one substitutional Si at a first-layer N site on TiN(100), Si relaxes off the site; RPBE on rescaled rev-vdW-DF2 geometries (remark: the same calculation in rev-vdW-DF2 missed its lab check on pure metals; reference state: run without spin, though it may be magnetic); ΔE_seg (this site minus the equivalent site at 4.3 Å depth): -4.00 eV
Pd occupying a single Si vacancy 0.6 Å below the δ-Ni2Si(100) surface with Ni termination, axes b < a < c; RPBE on rescaled rev-vdW-DF2 geometries (remark: the same calculation in rev-vdW-DF2 missed its lab check on pure metals); ΔE_seg (this site minus the equivalent site at 3.5 Å depth): -0.05 eV
cubic NiAl (No. 221), Fe substituting for Ni at the (110) antiphase boundary, with a shift of 1/2[1-11], after sliding sideways from the ideal structure; RPBE on r²SCAN geometries (remark: not checked against measurements); fault segregation energy on the r2SCAN ground-state site near the fault, not the most stable site in this method, negative means binding: 0.000 eV
Pt (Fm-3m), Zr on Pt's site at the top of the slip by 1/6[11-2] on (111); r²SCAN (remark: not checked against measurements); E_seg at the site nearest the fault plane, negative for binding: -0.136 eV; ΔE_seg (most favorable site near the fault, negative = segregation favored): -0.153 eV; change in fault energy per 1% of sites, estimated for a dilute random solid solution: -12.1 mJ/m²